crystal & symmetry & case & theory & remark & result \\
\hline
Nb₂AlC MAX phase & P6₃/mmc & at p = 3 GPa & PET-MAD-S 1.6 (machine-learned potential) & - & wavenumber of the lowest-lying optical phonon at the Brillouin zone centre (negative if imaginary) 88.56 1/cm \\
Sn₄Se₅S₃ & Cm & (010) in-plane biaxial strain of +2% & DFT-r2SCAN & - & strain-induced change in total energy 5.098 meV per atom; mean in-plane stress σ∥ (positive = tensile) 1.615 GPa \\
Cs4SnPI3 & P-6m2 & +1% uniaxial strain along [0001] & PBE+D3 & doubtful & strain-induced change in total energy 0.786 meV per atom \\
hexagonal FeTe & P6₃/mmc & P63/mmc symmetry prior to optimization & DFT (LDA) & doubtful: it includes the strain energy of another functional's geometry & E_f -0.05 eV atom⁻¹ \\